Simulation summary

## AlN, S-on-N substitution neighboring a S-on-N substitution, most favourable atomic arrangement for each defect charge
HSE06 results
remark: not checked against measurements
lowest principal value of the elastic dipole (positive if it expands the crystal) (charge 0): 31.7 eV
middle principal value of the elastic dipole (positive if it expands the crystal) (charge 0): 37.5 eV
highest principal value of the elastic dipole (positive if it expands the crystal) (charge 0): 42.0 eV

## GaAs, As-on-Ga antisite defect neighboring a Cu-on-Ga substitution, most favourable atomic arrangement for each defect charge
r2SCAN results
lowest principal value of the elastic dipole (positive if it expands the crystal) (charge 0): -0.8 eV
middle principal value of the elastic dipole (positive if it expands the crystal) (charge 0): -0.7 eV
highest principal value of the elastic dipole (positive if it expands the crystal) (charge 0): -0.5 eV

## 4H-SiC in P6_3mc, Al-on-Si substitution neighboring a P-on-C substitution, most favourable atomic arrangement for each defect charge
HSE06 results
remark: not checked against measurements
lowest principal value of the elastic dipole (positive if it expands the crystal) (charge 0): 18.5 eV
middle principal value of the elastic dipole (positive if it expands the crystal) (charge 0): 22.6 eV
highest principal value of the elastic dipole (positive if it expands the crystal) (charge 0): 22.6 eV